Computed values

Calculations on the recoil ejection of Sr from the surface of bare tetragonal SrTiO3(001), TiO2-ended (kick along the outward normal to the Sr atom, which has 12 Sr-O bonds to the surface and lies 1.85 Å below the highest atom, 1.21 nm² cell at 0 K, one trajectory after a recoil of 21.69 eV) with r²SCAN molecular dynamics yield a vertical rise Δz of Sr at 139.5 fs of 6.55 Å, a vertical rise Δz of Sr at 160.5 fs of 7.03 Å and a vertical rise Δz of Sr at 184.5 fs of 7.54 Å.